DFT results

r2SCAN+rVV10 shifted to the HSE06 gap run on Rb2MnGeS4 (Fddd) finished: refractive index at long wavelengths = 1.98, electronic permittivity = 3.91, refractive index at 589 nm = 2.04, birefringence at long wavelengths = 0.124, birefringence at 589 nm = 0.140, Abbe number = 20
DFT (r2SCAN) run on TiVC2 (R-3m) finished: states at the Fermi level per eV per atom of its element (Ti 3d) = 0.30, states at the Fermi level per eV per atom of its element (V 3d) = 0.95, states at the Fermi level per eV per atom of its element (C 2p) = 0.15
DFT (r2SCAN) run on SrAg3Ga (I4mm) finished: permittivity at 633 nm (ε1) = -13, permittivity at 633 nm (ε2) = 12
hybrid DFT (HSE06) run on CsUO2(SeO3)Cl (P21/c) finished: calculated band gap = 4.10 eV